Computed values

1. tetragonal AgAuGa<sub>2</sub>Se<sub>4</sub> (silver gold gallium selenide) [I-4]: PET-OMat-S (machine-learned potential) atomic volume 25.7 Å³/atom